Simulation summary

At the vdW-DF2 level, MgO (P4/mmm, tetragonal) shows an ω_max(Γ) of the simulation cell of 620.5 1/cm.